First-principles data

aqueous reaction between HF and Si(OH)3-C(SiH3)3 (a cluster analogue of SiC or SiCO) that breaks the Si–C linkage, 3 further explicit waters, etchant at 1 mol/L, associative path
functional: LC-ωPBE-D3(BJ)/SMD//B3LYP-D4
remark: this method missed its lab check; rough, as its top isn't a saddle
activation free energy at 25 °C (largest rise from the reactants or any earlier minimum): 122.1 kJ/mol
log10 k (Eyring, per bond, k in s⁻¹, 25 °C, 1 M etchant): -8.6

bare (110) face of tungsten, reaction [C2H3O2]* + HfCl4 → Cl* + [C2H3O2]HfCl3* at a full inhibitor layer of acetic acid (bound by AcOH → C2H3O2* + ½ H2; 7.4 per nm²), less one molecule per cell,, 1.48 nm² cell
functional: rev-vdW-DF2//r²SCAN+rVV10
remark: not checked against measurements
TS energy relative to separated reactants: 1.03 eV
activation barrier from the adsorbed state: 1.35 eV
ΔE, separated reactants → adsorbed products: 0.77 eV

amorphous SiO2 on amorphous InGaZnO4, Ga atom (bonded to 3 O at 1.79 to 1.85 Å and 1 F at 1.90 Å; bonded to the added F; 2.7 Å into the amorphous InGaZnO4 from the interface) at an O vacancy with added F (charge +1; 1.3 Å into the amorphous InGaZnO4 from the interface) in a stack
functional: PBEsol ΔSCF on HSE06 geometries
remark: atoms' shifts narrowly missed their lab check; one small model of the interface; includes a wider rearrangement of the stack
Ga 2p binding energy shift relative to the average inside the defect-free amorphous InGaZnO4: 0.48 eV
Ga 2p initial-state shift with respect to the average binding energy in the interior of the amorphous InGaZnO4 without the defect: 0.34 eV
final-state shift ΔEFS(Ga 2p) vs. the mean line inside a-InGaZnO4 without the defect: 0.14 eV

amorphous In-Ga oxide (In:Ga = 1:5), O atom (bonded to 3 Ga; 3.14 Å from the defect) at interstitial H (charge +1; as a hydroxyl; nearest metals Ga at 2.5 Å, Ga at 2.5 Å, Ga at 2.7 Å, Ga at 2.8 Å and Ga at 3.1 Å)
functional: r2SCAN meta-GGA
remark: not checked against measurements; a learned potential made the glass; without the cell's charged background, about 0.2 eV higher per unit of positive charge; with the core hole its sign may differ
initial-state ΔBE(O 1s) vs. the O mean in the defect-free film: 0.41 eV
change in the atom's initial-state O 1s binding energy on introducing the defect: 0.01 eV